{"compound": "Zr2VMo2", "space_group": "R-3m", "method": "PET-MAD-S 1.6 (machine-learned potential)", "shear modulus (Hill average) [GPa]": 33.63, "Young's modulus (Hill average) [GPa]": 93.20, "elastic constant C11 [GPa]": 177.9, "elastic constant C12 [GPa]": 115.8, "elastic constant C13 [GPa]": 110.1, "elastic constant C33 [GPa]": 193.5}